Q: What does rVV10 give for triclinic C$_6$H$_8$Al$_2$O$_4$ (P$\bar{1}$) (remark: doubtful)?
A: The hole mass (harmonic mean over directions) is 1.243 m_e.

Task: estimate the DFT-r2SCAN result for tetragonal Zr$_5$TaGe$_4$ (P4/m) ((001)-plane biaxial strain: +1%).
Answer: energy relative to the unstrained cell 3.233 meV/atom and mean in-plane stress, positive in tension 2.649 GPa

Task: estimate the DFT-PBEsol result for trigonal LaYGeN$_2$O$_2$ (P3m1).
Answer: formation energy -1.84 eV/atom

Q: What does OFR2 give for AlMnPd6 (P4/mmm)?
A: The net magnetic moment is 0.53 μB/atom.

Task: estimate the DFT-r2SCAN result for rhombohedral CeCuPO (R$\bar{3}$m).
Answer: theoretical band gap 0.20 eV

Task: estimate the SevenNet-0+D3(BJ) (machine-learned potential) result for orthorhombic Ge$_2$SnSiO$_8$ (Imm2).
Answer: volume 9.8 Å³/atom

Q: What does DFT-r2SCAN give for rhombohedral Mo$_6$Ni$_7$ (R$\bar{3}$m) (uniaxially strained by +3% along [1$\bar{1}$00], zero transverse strain)?
A: The mean distance to the nearest neighbour is 2.468 Å, the shortest distance from Mo to its first shell of neighbours is 2.420 Å and the longest distance from Mo to its first shell of neighbours is 3.063 Å.

Task: estimate the DFT-r2SCAN result for rhombohedral GaAl$_2$B$_2$P$_5$ (R3m) (in the GaAl$_2$B$_2$As$_5$ lattice).
Answer: mean distance to the nearest neighbour 2.214 Å and mean distance from the P site to its first shell of neighbours 2.312 Å

Q: What does TASK give for orthorhombic ordered VS$_{0.5}$Se$_{1.5}$ (Pmn2$_1$) (remark: doubtful: the average over energy may be far from the value at the Fermi level itself, and can even change the other way)?
A: The density of states within about 0.4 eV of the Fermi level is 0.458 states/eV per atom.

Q: What does HSE06+D3(BJ) give for orthorhombic C$_3$Se$_2$ (Cmce) (in the C$_3$S$_2$ lattice)?
A: The theoretical smallest direct gap is 1.837 eV.

Q: What does DD-r²SCANH give for rhombohedral NaYSSe (R3m) (+1.5% [0001]/[1$\bar{1}$00] shear strain)?
A: The onset of strong absorption (10 per μm) is 4.396 eV, the reflectance at 589 nm is 15.26 %, the refractive index at 589 nm is 2.282, the extinction coefficient at 589 nm is 0.000, the refractive index at 193 nm is 2.634 and the extinction coefficient at 193 nm is 0.918.

Task: estimate the DFT-HSE06 result for triclinic Zn$_3$SnHg$_2$S$_6$ (P1).
Answer: formation energy -0.55 eV/atom

Task: estimate the SOGGA result for NbTi2S2Se4 (P3m1).
Answer: density of states within about 0.2 eV of the Fermi level 0.495 states/eV per atom

Q: What does DFT-HSE06 give for tetragonal FeRuPt$_4$Ni$_4$ (P4mm) ((110)-plane biaxial strain: +1.5%) (remark: doubtful)?
A: The volume is 13.4 Å³/atom.

Q: What does SevenNet-0 (machine-learned potential) give for monoclinic YMn3In9 (C2/m)?
A: The volume is 22.4 Å³/atom.

Task: estimate the DFT (LDA) result for TiCoBi (F-43m).
Answer: bulk modulus 150 GPa